Calculated properties

RbInBiH (space group R3m); r2SCAN+rVV10; formation enthalpy: -0.31 eV/atom
Sc4GeSe2 (space group Cmcm); r2SCAN meta-GGA; plasma frequency: 2.26 eV; root-mean-square Fermi velocity: 2.48 ×10⁵ m/s; λ × ρ0: 26.0 ×10⁻¹⁶ Ω m²; lowest free-carrier plasma energy: 1.73 eV; largest principal plasma frequency: 2.53 eV; product of resistivity and electron mean free path along the most favourable axis: 21.3 ×10⁻¹⁶ Ω m²
Ag(C4H4N2)(NO2) (space group C2/c); r2SCAN+rVV10; number of electrons in occupied 4d states per Ag atom: 9.8; centre of gravity of the occupied Ag 4d states with respect to the top of the valence band: -2.09 eV; number of electrons in occupied 2p states per C atom: 2.4; centre of gravity of the occupied C 2p states with respect to the top of the valence band: -5.79 eV; number of electrons in occupied 2p states per O atom: 4.5; centre of gravity of the occupied O 2p states with respect to the top of the valence band: -4.01 eV
HfZr3Ag2 (space group P4mm); r2SCAN meta-GGA; orbital-resolved DOS at EF for Hf 5d (eV⁻¹ per Hf atom): 0.38; orbital-resolved DOS at EF for Zr 4d (eV⁻¹ per Zr atom): 0.46; orbital-resolved DOS at EF for Ag 4d (eV⁻¹ per Ag atom): 0.032
Li2Mn3RhO8 (space group C2/m); r2SCAN+U; opposite-spin valence band edge below the VBM: 0.68 eV; absolute difference between majority- and minority-spin CBM energies: 0.83 eV
Ni3Rh8 (space group C2/m); r2SCAN meta-GGA; mean atoms-in-molecules (AIM) charge on Ni: 0.21 e; mean atoms-in-molecules (AIM) charge on Rh: -0.08 e
K2MoF5 (space group C2/c); HSE06 hybrid DFT; calculated lowest direct bandgap: 4.04 eV
MgRh2CuB (space group P4/mmm); r2SCAN meta-GGA; reflectance at a wavelength of 450 nm: 52 %; reflectance at a wavelength of 550 nm: 49 %; reflectance at a wavelength of 633 nm: 54 %; reflectance at a wavelength of 650 nm: 54 %